DFT results

According to RPBE, Pt diffusion in bulk Rh (remark: the same calculation in r2SCAN missed its lab check) has an energy of substitutional Pt above the most favourable Pt configuration there of 0.00 eV and a relative energy of the substitutional Pt–vacancy pair on Rh sites, referenced to the most stable Pt state there of 1.59 eV.